Simulation summary

reaction Co(Me-amd)2* + H* → Co(Me-amd)* + HMe-amd* on Co(0001), HMe-amd: N,N'-dimethylacetamidine, Me-amd: N,N'-dimethylacetamidinate by optB88-vdW//rev-vdW-DF2 (remark: the same calculation in rev-vdW-DF2 missed its lab check) → energy barrier measured from the isolated adsorbed reactants 1.93 eV
Zn2SnO4 (P4122), interstitial Cu by r2SCAN (remark: the spin is unsure; a lower state may be missing) → number of unpaired electrons in the +3 charge state 0.0, number of unpaired electrons in the +2 charge state 1, number of unpaired electrons in the +1 charge state 0.0, on-site magnetic moment of Cu in the +2 charge state, integrated over the PAW sphere 0.63 Bohr magnetons